Sc2TeO6 (space group R-3) by MACE-MPA-0 (machine-learned potential) → shear modulus (Hill average) 38.03 GPa, Young's modulus (Hill average) 88.44 GPa, elastic constant C11 99.50 GPa, elastic constant C12 36.43 GPa, elastic constant C13 -10.37 GPa, elastic constant C33 163.7 GPa
Cd2TeSe (space group Cm), +1.5% uniaxial strain along [010] by r2SCAN → longest distance from Cd to its first shell of neighbours 2.832 Å, mean transverse strain -0.549 %
O4 Sn1 Ti1 (space group Cmmm) by PBE → lowest optical phonon at the zone centre (negative if imaginary) -139.8 cm⁻¹, mean electronic relative permittivity 5.855, long-wavelength refractive index (mean over directions) 2.420
Ag5 Mn2 O6 (space group P-31m) by PBE+U → largest spin moment on one atom 3.880 μB
Co2 K1 O3 Rb1 (space group R-3m), constrained to the KRbSn2O3 lattice by PBEsol → density of states within about 0.2 eV of the Fermi level 0.537 states/eV per atom, spin polarisation near the Fermi level -22.67 %, largest spin moment on one atom 1.265 μB
GeSiO4 (space group P21) by HSE06@PBE → calculated smallest direct gap 6.091 eV
Pb1 Si2 (space group C2/m) by PBE → density of states at the Fermi level 0.068 states/eV per atom
Cd1 Se1 Sn1 Te1 (space group P4mm) by PET-OMat-S (machine-learned potential) (remark: without LO-TO splitting) → top optical phonon 133 cm-1